Simulation summary

1. SnPtSe4, Bi substituting for Sn in a sheet, 25% Bi: GGA-PBEsol WF 5.26 eV
2. Ge₂BiSb₃Te₈ (#6), atomically thin sheet, 2-layer slab: rev-vdW-DF2 (remark: doubtful) WF 4.44 eV
3. yuanjiangite (SnAu), (101̄0) surface, 7.5 Å slab: DFT-LDA WF 4.34 eV
4. (010)-oriented Nb₂CrCN₂ surface (#44), 8.6 Å slab: r2SCAN meta-GGA WF 3.40 eV
5. BP, (10-10) film, about 8 Å thick, with Ga for the outermost B: GGA-PBEsol WF 4.46 eV
6. SrRh2Ge2 (I4/mmm), (101) surface, 7.9 Å film: GGA-PBE WF 4.24 eV
7. (010)-oriented Al₃Cu₂ surface (#12), 8.7 Å slab: PBE+D3(BJ) WF 4.18 eV
8. (100)-oriented W₃Ge₂Si₄ surface (#12), 11.9 Å slab: r2SCAN+SOC WF 4.75 eV
9. (112̄0)-oriented AlWN₂ surface (#156), 4.5 Å slab: rSCAN WF 3.34 eV
10. FeTeSe (Pmn21), (100) surface, 5.6 Å film: GGA-PBEsol (remark: doubtful) WF 4.77 eV
11. PdNiGe2 (P21/m), (010) surface, 7.0 Å film: GGA-PBEsol WF 4.60 eV
12. (100)-oriented Ti₃CN₂ surface (#12), 13.5 Å slab: DFT-LDA WF 3.86 eV